| Crystal | Space group | System | Theory | Remark | Result |
|---|---|---|---|---|---|
| Hg2Mo2O7 | P-1 | - | r2SCAN meta-GGA | - | phonon free energy Fph(50 K) 63 meV per atom; phonon free energy Fph(100 K) 60 meV per atom; phonon free energy Fph(200 K) 45 meV per atom; phonon free energy Fph(298 K) 23 meV per atom; phonon free energy Fph(600 K) -83 meV per atom; phonon free energy Fph(1000 K) -277 meV per atom |
| antifluorite rubidium oxide | - | - | r²SCAN+rVV10 | without LO-TO splitting | highest optical phonon frequency at Γ 190 1/cm |
| ordered Mg0.5Cd0.5Se | Cm | - | r²SCAN+rVV10 | - | phonon free energy Fph(50 K) 28 meV per atom; phonon free energy Fph(100 K) 22 meV per atom; phonon free energy Fph(200 K) -1 meV per atom; phonon free energy Fph(298 K) -35 meV per atom; phonon free energy Fph(600 K) -182 meV per atom; phonon free energy Fph(1000 K) -437 meV per atom |
| AgAlSnSe4 | I-4 | electrons | r²SCAN with spin–orbit coupling | - | thermopower at 600 K for a doping level of 1e+18 cm⁻³ -396 uV/K; thermopower at 600 K for a doping level of 1e+19 cm⁻³ -210 uV/K; thermopower at 600 K for a doping level of 1e+20 cm⁻³ -101 uV/K; thermopower at 600 K for a doping level of 1e+21 cm⁻³ -67 uV/K |